monoclinic Ag2InI5 (silver indium iodide) (C2, monoclinic) by derived from r2SCAN and from the RPA on the volume (on r2SCAN's orbitals) -> RPA-induced shrinkage 5.9 %
tetragonal Cs2SnI4Cl2 (I4/mmm, tetragonal) by derived from r2SCAN and from the RPA on the volume (on r2SCAN's orbitals) -> RPA-induced shrinkage 6.1 %